MnGeSe4 (space group P2/m), free-standing 2D crystal, layer number N = 1 by HSE06 => density of states within about 0.2 eV of the Fermi energy 0.086 states/eV per atom, spin polarization near E_F 36.24 %, maximum atom-resolved spin moment 3.572 μ_B
VSi2 (space group I4/mmm), neutral vanadium-on-Si antisite defect, V-rich environment, 27 atoms per supercell by optB88-vdW (remark: doubtful: it includes the strain energy of another functional's geometry) => formation energy 0.35 eV
Ti3AlC (space group R-3m), Se dopant on a C site, 1-in-7 replacement by PBEsol => density of states within about 0.4 eV of the Fermi energy 0.813 states/eV per atom
Ru2CuAl3 (space group Cmmm) by MACE-MPA-0 (machine-learned potential) => compression modulus 180 GPa
LaGaSbBi (space group P21), P dopant on a Bi site, 1-in-8 replacement by PBEsol => a 4.325 Å, unit-cell edge length b 4.422 Å, c 11.65 Å, doped-site bond distance d_avg, averaged over the 8 nearest neighbours 3.151 Å, relative change in mean atomic volume -1.885 %
skippenite (Bi2Se2Te) (space group R-3m), Lu substituting for Bi, 7.14% Lu by HSE06+D3 => a 4.211 Å, c 30.00 Å, doped-site bond distance d_avg, averaged over the 6 nearest neighbours 2.940 Å, relative change in mean atomic volume -0.510 %
Ta6Mo, slab cut parallel to the (10-11) plane, t_film ≈ 8 Å, surface ∥ parent {653}_cubic, outermost Ta → Nb by PBEsol => computed band gap 0.00 eV
MgV2Ga4 (space group I4/mmm), Ta dopant on a vanadium site, 1-in-8 replacement by r2SCAN (remark: doubtful) => spin polarization near E_F -0.19 %, net spin magnetization integrated over the cell 0.603 μ_B, maximum atom-resolved spin moment 2.056 μ_B
NbMoCN (space group P-6m2), Sb dopant on a Mo site, 1-in-8 replacement by r2SCAN => substitution energy E_sub 5.28 eV
TaMn, slab cut parallel to the (110) plane, approximately 13 Å thick, with Ru on the outermost Mn sites by PBEsol => E_vac − E_F 4.88 eV
Pt2NiZn (space group I4/mmm), (100) surface plane, 9.7 Å thick film by WC (remark: doubtful: it includes the strain energy of another functional's geometry) => surface energy γ 2.04 J/m²
Ti2Rh3, slab cut parallel to the (001) plane, approximately 8 Å thick, with Ni on the outermost Rh sites by r2SCAN => computed band gap 0.00 eV
Cd4ZnS4Te (space group I-4m2) by HSE06 => computed width of the largest electronic gap close to E_F 1.273 eV, computed energy separation between the highest filled and lowest empty states 1.273 eV
C40 TaGe2, (0001) surface plane, 6.7 Å thick film by PBEsol => density of states within about 0.2 eV of the Fermi energy 0.683 states/eV per atom
Pb4SnTe5 (space group Immm), (100) surface, 4.5 Å film by r2SCAN => average nearest-neighbor distance 3.019 Å, slab thickness between the outermost nuclei 2.275 Å, shortest interatomic distance d_min 2.963 Å
BaAgHgGa3 (space group P63/mmc) by PBEsol (remark: doubtful) => energy relative to the composition-weighted average of BaAg2Ga3 and BaHg2Ga3 in their P6/mmm forms 0.380 meV atom⁻¹
Ti6CrGa5 (space group Immm) by r2SCAN => V/N 15.2 Å3/atom
RuCu (space group P-6m2), (11-20) surface plane, 6.5 Å thick film by r2SCAN => surface energy γ 2.15 J/m²
Ag2SnTe3 (space group Cc), neutral Sn interstitial, 36-atom cell, from the pure elements by PET-OMAD-S (machine-learned potential) => formation energy 0.42 eV
2H-LiTaS2, Na dopant on a Li site, 1-in-8 replacement by r2SCAN => a 3.354 Å, c 13.09 Å, doped-site bond distance d_avg, averaged over the 6 nearest neighbours 2.637 Å, relative change in mean atomic volume 1.898 %
Ti3Ta (space group Imm2), (100) surface plane, 8.4 Å thick film by r2SCAN+D3(BJ)-ATM+SOC (remark: doubtful: it includes the strain energy of another functional's geometry) => surface energy γ 2.44 J/m²
Fe3RhPd2 (space group Cmmm), (100) surface plane, 7.5 Å thick film by MS1 => E_vac − E_F 4.54 eV
LaTiSb2 (space group P4/nmm), neutral vacant La site, 32-atom supercell by r2SCAN => density of states within about 0.4 eV of the Fermi energy 0.737 states/eV per atom
Ca2Zn2SiGe (space group P-6m2) by r2SCAN => density of states within about 0.2 eV of the Fermi energy 0.199 states/eV per atom